Calculated properties

NiPtS2 (No. 53) / r²SCAN with spin-orbit coupling / E_inv (r2SCAN, negative for inverted bands): 1.24 eV
SrGe2S2 (No. 164) / r²SCAN with spin-orbit coupling / E_inv (r2SCAN, negative for inverted bands): -0.60 eV
BaNiO3-type BaZrSe3 / r²SCAN with spin-orbit coupling / E_inv (r2SCAN, negative for inverted bands): -0.03 eV
Ag2Hg2CdTe4 (No. 121) / r²SCAN with spin-orbit coupling / E_inv (r2SCAN, negative for inverted bands): 0.43 eV
Sc2Te3 (C2/m) / r²SCAN with spin-orbit coupling / E_inv (r2SCAN, negative for inverted bands): 0.15 eV
CaGe2S2 (No. 164) / r²SCAN with spin-orbit coupling / E_inv (r2SCAN, negative for inverted bands): -0.18 eV
LiBa2AlSi2 (No. 72) / r²SCAN with spin-orbit coupling / E_inv (r2SCAN, negative for inverted bands): -0.24 eV
Co3Ge7 (No. 229) / r²SCAN with spin-orbit coupling / E_inv (r2SCAN, negative for inverted bands): -0.36 eV
BaMgPbSb (No. 164) / r²SCAN with spin-orbit coupling / E_inv (r2SCAN, negative for inverted bands): -1.05 eV
Co3Ge4Si3 (Im-3m) / r²SCAN with spin-orbit coupling / E_inv (r2SCAN, negative for inverted bands): -0.07 eV
Ge3Se2S (No. 12) / r²SCAN with spin-orbit coupling / E_inv (r2SCAN, negative for inverted bands): 0.10 eV
LiAlGe7 (P-43m) / r²SCAN with spin-orbit coupling / E_inv (r2SCAN, negative for inverted bands): 0.08 eV